| Crystal | Space group | Theory | Result |
|---|---|---|---|
| C₄H₁₂Cl₄FeN | Pma2, #28 | HSE06 | calculated least direct gap 3.82 eV |
| K₂W₂O₇ | P2₁/c, #14 | r2SCAN | energy above hull 0.0 meV/atom; cohesive energy 5.81 eV/atom; density 5.78 g/cm³; formation energy with spin-orbit coupling -2.385 eV/atom |